Compound & Space group & System & Theory & WF [eV] \\
\hline
(01$\bar{1}$8) Mn$_3$Co$_4$Si surface & R$\bar{3}$m & - & r²SCAN & 4.58 \\
(113) ordered TiGe$_{1.5}$Si$_{0.5}$ surface & Pmma & - & r²SCAN & 4.48 \\
(010) Sc$_7$Ir$_2$S$_2$ surface & Imm2 & - & r²SCAN & 3.43 \\
(151) HfGaGe surface & Cmcm & - & r2SCAN+rVV10 & 4.02 \\
(101) CaMg$_3$Cu surface & Pnma & - & r²SCAN & 3.05 \\
(041) La$_3$Cu$_2$Si$_3$ surface & Cmcm & - & r²SCAN & 3.05 \\
(110) Rb$_3$Au$_7$ surface & Cmmm & - & r²SCAN & 2.57 \\
RuAl2 & I4/mmm & (105) surface & r²SCAN & 4.27 \\